Calculated properties

formula	symmetry	case	method	remark	result
dissociative (e,2e) reaction of gas-phase YO(OH) leading to neutral Y(OH) and the O⁺ ion	-	-	ωB97M-V//ωB97X-D3(BJ)	not checked against measurements	thermochemical threshold energy at 0 K 19.78 eV
single Mg atom on bicrystalline freestanding monolayer h-BN, 21.8° tilt boundary, 5-7 ring structure with N-N bonds	-	-	rev-vdW-DF2 on r²SCAN+rVV10 geometries	the same calculation in r2SCAN+rVV10 missed its lab check	binding energy (at its deepest site, against the free atom, positive if bound) 0.16 eV; energy relative to an adatom on the pristine sheet (at its deepest site) -0.01 eV
wurtzite ZnO	P6₃mc	complex of an O vacancy defect and a H interstitial (Vac_O–Hᵢ), charge +1, C3v symmetry, local vibrational mode: the highest of 2, 2-fold degenerate	HSE06 at r²SCAN's lattice	the H fills the vacancy	harmonic wavenumber (72-site cell, one k-point) 896 cm-1
O vacancy with added N near the amorphous Al₂O₃/amorphous InGaZnO₄ interface	-	in the amorphous Al₂O₃, 2.0 Å away from interface 1	HISS	one site in one model; a metastable level in HSE06; includes a wider rearrangement of the stack; the same calculation in HSE06 missed its lab check	transition level above valence band of amorphous InGaZnO4 (+1/0) 2.39 eV; transition level above valence band of amorphous InGaZnO4 (0/-1) 1.89 eV
Mo3Al	Pm-3n	Ru on Al's site	DFT-PBEsol	not checked against measurements	formation energy relative to that of Ru's most stable site (extreme Mo-rich limit, where a native defect costs no energy) 0.00 eV; formation energy relative to that of Ru's most stable site (extreme Al-rich limit, where a native defect costs no energy) 2.36 eV; formation energy relative to that of Ru's most stable site (chemical potentials midway between their two extremes) 1.00 eV
gas-phase reaction HfEt2 → HfEt + Et	-	-	PBE0-D3(BJ)	not checked against measurements	bond dissociation enthalpy at 298 K 274.5 kJ/mol; reaction entropy at 298 K and 1 bar 172 J/(mol K)
MoO(C₆H₆)* → MoO* + C₆H₆* on Mo(111)	-	-	harmonic transition-state theory on optB88-vdW//rev-vdW-DF2	the same calculation in rev-vdW-DF2 missed its lab check on barriers; no saddle, as the path falls straight to the products	log10 of the forward rate constant in s⁻¹ (200 °C) 7.1; log10 of the forward rate constant in s⁻¹ (300 °C) 8.2; log10 of the forward rate constant in s⁻¹ (400 °C) 9.0; log10 of the backward rate constant in s⁻¹ (300 °C, per site at unit coverages) 9.3
gaseous GeH3(tBu)	-	name: (tert-butyl)germane	binary-encounter-Bethe (BEB) theory on Hartree-Fock orbitals with an ωB97M-V threshold	not checked against measurements	electron-impact ionization rate coefficient (Maxwellian electrons, kT = 2 eV) 2.9e-16 m³/s; electron-impact ionization rate coefficient (Maxwellian electrons, kT = 3 eV) 2.6e-15 m³/s; electron-impact ionization rate coefficient (Maxwellian electrons, kT = 5 eV) 1.8e-14 m³/s; electron-impact ionization rate coefficient (Maxwellian electrons, kT = 10 eV) 1e-13 m³/s
methylated a-SiO₂ (SiOCH model) with 2.8 Si-CH₃ and 1.4 OH per nm²	-	reaction O-H* + Ta(NMe2)5 → O-Ta(NMe2)4* + HNMe2 (Ta(NMe2)5 = pentakis(dimethylamido)tantalum) at a full inhibitor layer of bis(dimethylamino)dimethylsilane (bound by SiMe2(NMe2)2 + H* → SiC4H12N* + C2H7N; 0.7 per nm²), 1.45 nm² surface unit cell, gas-phase pressure of 10 Pa	transition-state theory on rev-vdW-DF2//r²SCAN+rVV10	not checked against measurements; from a constrained structure, not a true saddle; one patch of a glass that a learned potential made; the slab may have a lower form; with estimated vibrations	Arrhenius activation energy of the reaction from the adsorbed state (250 °C) 1.07 eV; log10 of the rate constant of the reaction from the adsorbed state in s⁻¹ (250 °C) 3.5; log10 of the reverse rate constant in s⁻¹ (250 °C) 4.1; log10 of the reaction probability per collision (250 °C) -10.8
amorphous HfO₂ with 6.7 OH/nm²	-	reaction O-H* + Hf(NMe2)4 → O-Hf(NMe2)3* + HNMe2 (Hf(NMe2)4 = tetrakis(dimethylamido)hafnium) at a full inhibitor layer of iodoethane (bound by EtI → C2H5* + I*; 1.7 per nm²), 1.19 nm² surface unit cell, gas-phase pressure of 10 Pa	transition-state theory on HSE06-D3(BJ)//r²SCAN+rVV10	not checked against measurements; crowded by its periodic images; one patch of a glass that a learned potential made; other bonds change too; with estimated vibrations	log10 of the net rate per site in s⁻¹, ignoring competing reactions (150 °C) 4.1; log10 of the net rate per site in s⁻¹, ignoring competing reactions (250 °C) 4.1; log10 of the net rate per site in s⁻¹, ignoring competing reactions (350 °C) 4.0
amorphous Si3N4 with 4.3 NH2 and 4.3 NH per nm²	-	reaction [C2H3O2]* + HfCpCl3 → Cl* + [C2H3O2]Hf(C5H5)Cl2 (HfCpCl3 = trichloro(cyclopentadienyl)hafnium) at a full inhibitor layer of acetic acid (bound by AcOH + NH2* → C2H3O2* + NH3; 4.3 per nm²), less one molecule per cell,, 1.16 nm² cell, gas at 10 Pa	transition-state theory on ωB97M-V//r²SCAN+rVV10	not checked against measurements; its edge-sharing tetrahedra may be unusually reactive; one patch of a glass that a learned potential made; the slab has a lower form; with estimated vibrations	log10 of the rate constant of the reaction from the adsorbed state in s⁻¹ (250 °C) -7.1
Cl on O's site in amorphous In-Ga-Zn oxide (In:Ga:Zn = 10:1:1)	-	at an O site originally bonded to Ga at 1.86 Å, In at 2.18 Å, In at 2.24 Å, In at 2.28 Å	HISS	a learned potential made the glass; not checked against measurements; one site in one model; includes a lasting rearrangement of the glass	reaction energy of filling the O vacancy (negative if favourable) (from ½Cl2, charge 0 when empty and +1 when filled, Fermi level at the conduction band minimum) -2.09 eV; reaction energy of filling the O vacancy (negative if favourable) (from ½Cl2, charge +2 when empty and +1 when filled, Fermi level at the conduction band minimum) -2.29 eV
gas-phase dissociative electron attachment e⁻ + BCl2(OMe) → BCl(OMe) + Cl⁻	-	-	PBE0-D3(BJ)//ωB97X-D3(BJ)	not checked against measurements	thermochemical threshold energy at 0 K 1.55 eV
gaseous AsH(NH2)⁺	-	singlet, cation of: amidohydridoarsenic	ωB97X-D3(BJ)	-	Hirshfeld charge on the As atom 0.69 e; Hirshfeld charge on the lone H on the central As 0.05 e; Hirshfeld charge on the amido ligand 0.26 e
S + Co system (two neutral atoms in free space)	-	lowest electronic state found, relative to the separated-atom limit	scalar-relativistic LDA	not checked against measurements	interaction energy (0.5 Å apart) 828.8 eV; interaction energy (0.6 Å apart) 477.2 eV; interaction energy (0.7 Å apart) 269.6 eV; interaction energy (0.8 Å apart) 149.4 eV; interaction energy (0.9 Å apart) 85.25 eV; interaction energy (1 Å apart) 50.10 eV
aqueous conversion of [As(C3H2O4)(OH)4]⁻ (trigonal bipyramidal, singlet, ligand bound by 1 carboxyl O) to [As(C3H3O4)(OH)5]⁻ (octahedral, singlet, ligand bound by 1 carboxyl O, protonated at carboxyl O)	-	balanced by liquid water; ligand, in any protonation state: malonate	ωB97M-V/SMD//B3LYP-D4 with no outer waters	not checked against measurements	standard Gibbs energy change at 25 °C 16.6 kJ/mol